Simulation summary

crystal & system & functional & remark & result \\
\hline
(111) surface of iridium with 25% of its fcc hollows occupied by oxygen in a 2×2 superstructure & surface Ir atom (bonded to O and 9 Ir, and to Co of the adsorbate; 1.1 Å below the adsorbate-free surface's top heavy atom) beside reacted CoCp(CO)2 (split into C6H5CoO (on Ir) and CO (on Ir)), surface concentration Γ = 0.98 nm⁻² & r²SCAN+rVV10 & other products may be lower & interatomic distance between bonded Ir and O atoms 2.05 Å; shortest Ir–Ir bond length 2.63 Å; longest Ir–Ir bond length 2.79 Å; Ir–Co bond length to the adsorbate 2.52 Å \\
a-InGaZnO$_4$ obtained at a quenching rate of 270 K ps⁻¹ & Zn atom (with a share of the trapped electrons; neighbours O at 1.97, 2.26, 2.29 and 2.47 Å; nearest metal In at 2.60 Å; 1.82 Å from the defect) at an O vacancy (charge 0; the missing O was bonded to 2 In, 1 Ga and 1 Zn; nearest metals Zn at 1.8 Å, In at 1.9 Å, In at 2.7 Å, Ga at 3.3 Å and Ga at 3.5 Å) & HSE06 on r²SCAN geometries & such values missed their lab check; a learned potential made the glass; includes a lasting rearrangement of the glass & ⁶⁷Zn quadrupolar coupling constant C_Q -22.3 MHz; quadrupole asymmetry parameter η 0.48 \\
gaseous La(iPrCp) & name: (isopropylcyclopentadienyl)lanthanum & ωB97M-V//ωB97X-D3(BJ) & a ground state's spin is unsure; spin-contaminated & triplet energy relative to the singlet (without ZPE) 0.13 eV \\
bare Ru(0001) & MoO2Cl2 adsorbed on a full inhibitor layer of bis(dimethylamino)dimethylsilane (bound by SiMe2(NMe2)2 → SiC6H17N2* + ½ H2; 1.9 per nm²), 1.57 nm² cell, gas at 10 Pa & transition-state theory on optB88-vdW//r²SCAN+rVV10 & not checked against measurements; it binds more strongly between the inhibitors; the adsorbed precursor is ionized, so this holds only at about one per cell; with estimated vibrations & base-10 logarithm of the equilibrium fractional coverage of the intact adsorbate at 400 °C, without reactions -5.5 \\
amorphous phase of In-Ga-Zn-O with 4:1:1 cation stoichiometry & O atom (bonded to 3 In; 2.41 Å from the defect) at interstitial H (charge +1; as a hydroxyl; nearest metals In at 2.3 Å, In at 2.6 Å, Zn at 2.6 Å, In at 2.6 Å and In at 2.8 Å) & HSE06 on r²SCAN geometries & such values missed their lab check; a learned potential made the glass & ¹⁷O NMR quadrupolar coupling parameter C_Q 5.71 MHz \\
otherwise H-covered Si(001)-2×1 & reaction C2H2(g) → C2H2* (addition to dangling bonds; one C atom bonds to each site) at the two atoms of one dimer (bare Ge and bare Ge), 2.36 nm² cell & transition-state theory on HSE06-D3(BJ)//r²SCAN+rVV10 & r2SCAN+rVV10 missed its lab check on barriers & base-10 logarithm of the rate constant (s⁻¹) at 800 °C, with the adsorbed state as the initial state 10.7; base-10 logarithm of the rate constant (s⁻¹) at 1000 °C, with the adsorbed state as the initial state 10.9 \\
the gas-phase ligand exchange ZrF4 + SiH2Cl2 → ZrClF3 + SiH2ClF & - & r²SCAN-D4//ωB97X-D3(BJ) & not checked against measurements & enthalpy of the singlet transition state relative to the separated reactants at 298 K 28.3 kJ mol⁻¹ \\
SiMeCl3 adsorbed on bare C54-TiSi2(001) & coverage 0.64 per nm², intact & rev-vdW-DF2 & not checked against measurements; the thin slab distorts; the surface is metastable, as it has a lower form; at best metastable, as a reacted form is lower in r2SCAN+rVV10 & binding energy to the surface (negative if bound) -0.79 eV \\
the gas-phase dissociative ionization e⁻ + TaHF3 → TaF3⁺ + H + 2 e⁻ & - & PBE0-D3(BJ)//ωB97X-D3(BJ) & not checked against measurements & 0 K thermochemical threshold energy 10.73 eV \\
ZnF$_2$(110) & reaction Zn* + F* + Hacac(g) → Zn(acac)* + HF(g) at a top Zn atom (originally bonded to 5 F), 1.65 nm² surface cell & RPBE//r²SCAN+rVV10 & not checked against measurements & ΔE$_{uptake}$ of the ligand 0.48 eV \\
Co(tmeda)Cl2 adsorbed on Co/Si-terminated CoSi(100) & tmeda: tetramethylethylenediamine & detailed balance with unit sticking on optB88-vdW//rev-vdW-DF2 & the same calculation in rev-vdW-DF2 missed its lab check on binding energies & log10 of the desorption rate constant in s⁻¹ at 200 °C -17.1; log10 of the desorption rate constant in s⁻¹ at 300 °C -10.5; log10 of the desorption rate constant in s⁻¹ at 400 °C -5.9 \\
regular Si-N bond near the interface of Si3N4 on the polar faces of GaN & 1.1 Å into the amorphous Si3N4 from interface 2, the N face, (000-1), of GaN against Si3N4, total charge 0, reaction: Si-N + HF → Si-F + H-N & r²SCAN & one path at one site in one model; the bonds that change differ from those named; may include a change elsewhere in the stack; not checked against measurements & energy barrier from the initial state to the transition state 2.92 eV; E$_a$,rev 3.24 eV; E$_{FS}$ − E$_{IS}$ -0.32 eV \\
isolated neutral Sn–Re atom pair & unrestricted formalism, lowest electronic state obtained & scalar-relativistic r²SCAN & spin-contaminated, so the true ground state's may differ & N↑ − N↓ at 0.45 Å separation 1; N↑ − N↓ at 1.5 Å separation 1; N↑ − N↓ at 2.2 Å separation 3; N↑ − N↓ at 2.4 Å separation 3 \\
zircon-type HfSiO$_4$ & indium on the hafnium site (InHf) & r²SCAN & - & QTAIM charge of the In atom with the defect in the -1 charge state 2.13 e \\
amorphous In-Ga mixed oxide with a molar In-to-Ga ratio of 2:1 & O atom (bonded to 2 In and 1 Ga; 2.46 Å from the defect) at an O vacancy holding two H (charge 0; as two H on metals; the missing O was bonded to 3 In and 1 Ga; nearest metals Ga at 1.9 Å, In at 2.2 Å, In at 2.3 Å, In at 2.5 Å and In at 3.4 Å) & r²SCAN & not checked against measurements; a learned potential made the glass; with the core hole its sign may differ & initial-state chemical shift of the O 1s binding energy from its mean in the defect-free film -0.22 eV; initial-state ΔBE(O 1s) vs. the same atom without the defect 0.03 eV \\
cubic BAs & silicon on the arsenic site (SiAs), net charge -1 e & GGA-PBEsol & - & diagonal element of the isotropic on-site force-constant matrix of Si 19.1 eV/Å² \\